Calculated properties

Calculations on Ta₃NaN₄ in P-3m1 with PBE yield a calculated bandgap of 0.0 eV.

With the study of a defect (r²SCAN+rVV10, against HSE06's band edges), we obtain for Hᵢ in InBiBa₂Se₅ in Cmc2₁ a defect formation energy E_f (EF at midgap, most favorable chemical potentials) of 1.35 eV and a defect formation energy of interstitial hydrogen in the +1 charge state for EF at the top of the valence band of 0.46 eV.

With PBE, we obtain for the PtV (112) surface in P4/mmm a WF of 4.2 eV.

Calculations on ZIF-type Zn MOF with linker position 2 occupied by Cl and both 4 and 5 by F with our DFT code (PBE-D4) yield an ε_static of 2.13, a mass density of 1.39 g/cm³ and a largest cavity diameter (LCD) of 10.1 Å.

With r2SCAN, we obtain for Al₄PtCaSi₂ in P-3m1 a cell volume per atom of 20 A^3/atom.

With VASP (PBE, half hole), we obtain for NC–Si(O)–Si–H dimers a Si 2p core-level shift of the right atom of -0.06 eV.

With r2SCAN, we obtain for strontium aluminum niobate in P-3m1 a cell volume per atom of 12 A^3/atom.

Calculations on the RuCoBaAs₂ (001) surface in I-4m2 (no spin) with r²SCAN+rVV10 yield a surface formation energy of 0.9 J/m².

Calculations on AlTlS₂ in I4/mcm with r2SCAN yield a magnetic moment per atom of 0.0 Bohr magnetons per atom.

Calculations on Si: the Si(001) surface with 1 F added and 3 Si removed, structure cd9e57 with our DFT code (PBEsol) yield an E_rel (start = 0) of -0.89 eV.

With HSE06, we obtain for Al₂Cu₂SeS₃ in Pm a calculated minimum direct band gap of 2.40 eV.

Calculations on a layer of MgCdTe₂ on +0%-strained In₂AsSb, starting with the cation plane with our DFT code (PBE) (remark: positive if it keeps its carrier in the second material) yield a valence band discontinuity of 0.988 eV and a conduction band discontinuity of 0.963 eV.